DFT results

| crystal | symmetry | theory | formation energy per atom [eV per atom] |
|---|---|---|---|
| Al2N3Sc | Cm, monoclinic | PET-OMat-S (machine-learned potential) | -1.49 |